Formula  Symmetry  Case  Theory  Remark  Result
HgZn₃S₂Se₂  R3m  -  HSE06 hybrid DFT  -  computed energy gap 1.73 eV
Li4OBr2  I4/mmm  +2% biaxial strain in the (110) plane, other dimensions held  r²SCAN-L  doubtful  direction-averaged hole mass mh (harmonic mean) 2.626 m₀
Ni₆TiHf₄Mg  Imm2  -1% biaxial strain in the (001) plane  GGA-PBEsol  -  density of states within about 0.4 eV of the Fermi energy 0.790 states/eV per atom; energy relative to the unstrained structure 2.046 meV/atom; average in-plane stress (σxx + σyy)/2 (tensile > 0) -2.050 GPa
In₄Pt₄Co₄Zr₃Hf  P-43m  spins parallel  r2SCAN meta-GGA  -  density of states within about 0.4 eV of the Fermi energy 0.252 states/eV per atom; spin polarisation in the vicinity of the Fermi level 51.62 %; maximum spin magnetic moment on a single atom 1.779 μB